## Al7Ni2Nb2Ta in Cm, under an applied pressure of 4 GPa
DFT (PBEsol) results
D(E) averaged from about 0.4 eV below to about 0.4 eV above EF: 0.594 states/eV per atom

## Ni6Pt2Fe in C2/m
DFT (r2SCAN) results
D(E) averaged from about 0.2 eV below to about 0.2 eV above EF: 0.877 states/eV per atom
spin polarization around the Fermi energy: -65.09 %
largest on-site spin moment: 3.201 Bohr magnetons

## copper(II) chloride in P21/c
hybrid DFT (HSE06) results
calculated VBM–CBM gap: 2.4 eV

## TbKCs2Cl6 in P4/mmm, P4/mmm ordered phase, 67% dissimilar pairs
DFT (PBEsol) results
remark: doubtful
ΔE relative to the Fm-3m configuration: 48.33 meV per atom

## Si5C in P2/m, (001) in-plane biaxial strain of -0.75%
Tersoff (force field) results
volume per atom: 16 Å3/atom

## alpha-lead(II) oxide, under uniaxial strain of -2% in the [100] direction
DFT (LDA) results
conduction-band effective mass: 0.30 m0

## TaZr2S5Te in Cm, (001) in-plane biaxial strain of -1%
r2SCAN+D3(BJ) results
ΔE vs. the undeformed cell: 2.071 meV per atom
mean in-plane stress (negative in compression): -1.433 GPa

## Ga2CuHf6 in P-62m, under an applied pressure of 8 GPa
DFT (r2SCAN) results
cell parameter a: 7.579 Å
c lattice constant: 3.301 Å
mass per unit volume: 12.88 g/cm^3
average nearest-neighbor distance ⟨dNN⟩: 2.725 Å
average Cu-site bond length (6 nearest neighbors): 2.580 Å